Simulation summary

Ir1 Lu1 O4 (Pnnm, #58) by r²SCAN -> mass density 9.19 g/cm3, E<sub>hull</sub> (compound itself excluded from the hull) 32 meV per atom, crystal binding energy relative to isolated atoms 5.87 eV per atom
Co1 Ga1 Mn2 (Imm2, #44) by r²SCAN -> G 77 GPa, tensile modulus 190 GPa
Hf1 N3 Ni1 Y1 (C2/m, #12) by r²SCAN -> largest atom-resolved magnetic moment 1.10 μB, magnetisation μ<sub>0M</sub> 0.29 T, magnitude of the spin polarisation of the Fermi-level density of states 41 %
Cu1 Mo1 S6 Te2 (P2, #3) by r²SCAN+rVV10 -> mean atomic volume 27 Å³ per atom
Al5N4 (Cmc21) by r²SCAN -> mean atomic volume 11 Å³ per atom
Gd1 In3 O6 (Pcca, #54) by r²SCAN -> largest atom-resolved magnetic moment 6.84 μB, magnetisation μ<sub>0M</sub> 0.00 T, FM stabilisation energy against the most favourable competing order -2 meV per magnetic atom
CoPdZn2 (Fm-3m) by r²SCAN -> largest atom-resolved magnetic moment 1.65 μB, magnetisation μ<sub>0M</sub> 0.00 T, magnitude of the spin polarisation of the Fermi-level density of states 0.00 %, FM stabilisation energy against the most favourable competing order -93 meV per magnetic atom
Mn4CoAu (P42/mmc) by r²SCAN -> G 60 GPa, tensile modulus 153 GPa
Zr2Nb2Mn6ZnGa (P-3m1) by r²SCAN -> largest atom-resolved magnetic moment 3.25 μB, magnetisation μ<sub>0M</sub> 0.00 T, magnitude of the spin polarisation of the Fermi-level density of states 0.00 %, FM stabilisation energy against the most favourable competing order -114 meV per magnetic atom
ordered GeTe<sub>0.75</sub>S<sub>0.25</sub>(11-20) slab (R3m, #160) by r²SCAN+rVV10 -> surface energy 0.3 J/m²
In1 Mg2 O4 (P1, #1) by r²SCAN -> largest atom-resolved magnetic moment 0.58 μB, magnetisation μ<sub>0M</sub> 0.01 T, FM stabilisation energy against the most favourable competing order -22 meV per magnetic atom
Al3 Mn1 Ru2 (P-3m1, #164) by r²SCAN -> magnetization M 0.0 μB/atom
Co11 Ni2 Pd3 (Pm-3m, #221), double counting: fixed, bands: pbesol, kelvin: 600 by PBEsol+DMFT at 600 K with a fixed double counting, paramagnetic -> energy gap from paramagnetic DMFT 0.0 eV, DMFT quasiparticle mass enhancement m*/m<sub>b</sub> 6.43, γ<sub>DMFT</sub> per f.u. 644.3 mJ/(mol K²), maximum single-axis long-lived local moment of the paramagnetic phase from DMFT 1.61 μB, maximum instantaneous local moment along a single axis (DMFT) 1.88 μB
Ag1 As1 O3 (R-3, #148) by AFQMC on cohesion (with the RPA's size correction) -> atomisation energy per atom calculated with AFQMC 3.88 eV per atom, correlation share of E<sub>coh</sub> 59 %
C1 Fe2 Ti2 (Fd-3m, #227) by r²SCAN -> mean atomic volume 12 Å³ per atom
Cu1 F2 Mn1 O4 Te1 (Pna2<sub>1</sub>, #33) by a test of r²SCAN+U's magnetic order (no splitting calculated) (remark: not an altermagnet) -> mean AM spin splitting at the HSE06 level 0.000 eV